First-principles data

When an O atom (bonded to 3 In; 3.43 Å from the defect) at an O vacancy holding one H (charge -1; as H on metal; the missing O was bonded to 3 In; nearest metals In at 2.0 Å, In at 2.2 Å, In at 2.3 Å, Ga at 3.2 Å and Zn at 3.6 Å) in amorphous InGaZnO4 with a low mass density of 4.75 g cm⁻³ is calculated with DFT (r2SCAN) (remark: such values missed their lab check; a learned potential made the glass; it may ionize in a larger cell; metals trap two of the electrons, and in HSE06 such forms are almost never as stable as charge +1), the oxygen-17 quadrupolar coupling C_Q is 5.33 MHz and the asymmetry parameter η of the electric field gradient tensor is 0.43.